Calculations on monoclinic Ni2FeSe4 [C2/m, monoclinic] with r²SCAN+rVV10 yield a maximum on-site magnetic moment of 3.26 μB, a μ_0M_s of 0.16 T, an absolute value of the spin polarization at EF of 57 % and an energy of the lowest non-ferromagnetic order relative to the ferromagnetic state of 24 meV per magnetic atom. Calculations on triclinic Ca3Ru2Tc2O12 [P1, triclinic] with r²SCAN yield a magnetization M of 0.00 μB per atom. With r²SCAN, we obtain for CrMo3N4 [Pm] a maximum on-site magnetic moment of 1.78 μB, a μ_0M_s of 0.00 T, an absolute value of the spin polarization at EF of 0.0 % and an energy of the lowest non-ferromagnetic order relative to the ferromagnetic state of -65.9 meV per magnetic atom. Calculations on Hf2ZrFe5 [R-3m] with r²SCAN yield a maximum on-site magnetic moment of 2.57 μB, a μ_0M_s of 0.88 T, an absolute value of the spin polarization at EF of 5 % and an energy of the lowest non-ferromagnetic order relative to the ferromagnetic state of 210 meV per magnetic atom. Calculations on rhombohedral Gd2Ir7 [R-3m, rhombohedral] with r²SCAN yield a magnetization M of 1.53 μB per atom. With GGA-PBE, we obtain for EuGdO2Cl [C2/m] a ρ_calc of 6.53 g/cm³, an energy above the convex hull of competing phases of -18 meV atom⁻¹ and an E_coh per atom of 5.70 eV atom⁻¹. Calculations on trigonal CsLaO2 [P-3m1, trigonal] with r²SCAN+rVV10 yield a ΔEf of -2.77 eV atom⁻¹. With r²SCAN+U, we obtain for tetragonal NaMnVF6 [P42nm, tetragonal] an atomic volume of 12.8 A^3/atom. Calculations on trigonal CaBe4CdAs4 [P-3m1, trigonal] with HSE yield an atomic volume of 17.2 A^3/atom. With r²SCAN, we obtain for trigonal LuMn5Bi6 [P-3m1, trigonal] a ΔEf of 0.01 eV atom⁻¹. Calculations on monoclinic Na3Cr5O8 [P2/m, monoclinic] with r²SCAN+U yield a ΔEf of -2.09 eV atom⁻¹. Calculations on orthorhombic LuTaO4 [Pnna, orthorhombic] with DD-r²SCANH with spin-orbit coupling yield a DD-r2SCANH minimum direct gap minus fundamental gap of 0.08 eV. With GGA-PBE, we obtain for rhombohedral Li5MgSnBi [R3m, rhombohedral] an atomic volume of 19.4 A^3/atom. Calculations on tetragonal KRa2CuO4 [I4/mmm, tetragonal] with r²SCAN yield an atomic volume of 18.0 A^3/atom. With r²SCAN, we obtain for tetragonal Cs2HgF2 [P4/nmm, tetragonal] a ρ_calc of 5.86 g/cm³, an energy above the convex hull of competing phases of 45 meV atom⁻¹ and an E_coh per atom of 2.96 eV atom⁻¹. Calculations on tetragonal Sm2O2Te [I4/mmm, tetragonal] with GGA-PBE yield a ρ_calc of 7.37 g/cm³ and an energy above the convex hull of competing phases of -132 meV atom⁻¹. Calculations on orthorhombic Pb3Bi [Pmm2, orthorhombic] with r²SCAN yield a ΔEf of 0.04 eV atom⁻¹. Calculations on orthorhombic KAsO2 [Ibam, orthorhombic] with r²SCAN yield an energy above the convex hull of competing phases of 37 meV atom⁻¹. With r²SCAN+rVV10, we obtain for monoclinic Ta5WTe4 [C2/m, monoclinic] (without spin polarization) a ΔEf of -0.26 eV atom⁻¹. With r²SCAN, we obtain for HfTaWB6 [P-6m2] a magnetization M of 0.00 μB per atom. With r²SCAN, we obtain for tetragonal CeCo2Si2 [I4/mmm, tetragonal] (without spin polarization) a G-modulus of 97 GPa and a Young's modulus of elasticity of 237 GPa. Calculations on rhombohedral Be2(BO3)Cl [R-3c, rhombohedral] with r²SCAN yield a ΔEf of -2.60 eV atom⁻¹. As measured, Mn2O3 (ζ, perovskite, P-1) has a band gap of 0.45 eV (direct). Calculations on orthorhombic Mn2O3 [Fdd2, orthorhombic] with r²SCAN+rVV10 yield a calculated Eg of 1.33 eV. Calculations on Na2NiTiO4 [P2/m] with r²SCAN yield a ΔEf of -2.27 eV atom⁻¹.